DFT results

Q: What does DFT-HSE06 give for CoRh3Sb4 in Pm?
A: The calculated E_gap is 0.00 eV.

Q: What does DFT-HSE06 give for Li4ScF7 in F-43m?
A: The calculated E_gap is 9.63 eV.

Task: estimate the DFT-HSE06 result for Mg4MnS5 in C2/m.
Answer: calculated E_gap 3.45 eV

Task: estimate the DFT-HSE06 result for CoGa2IrO8 in Cmmm.
Answer: calculated E_gap 0.77 eV